At the r2SCAN with semicore states level, an O atom (bonded to 3 In and 1 Ga at 1.88 to 2.64 Å) in a-InGaZnO₄ (low density, 4.75 g/cc) (quenched, defect-free, sample ID 6) (remark: such values missed their lab check; a learned potential made the glass) shows a ¹⁷O C_Q of 1.33 MHz.